Calculated properties

Calculations on MgBaGe2 in Pnma with DFT (PBEsol) yield a volume of 25.2 Å³ per atom.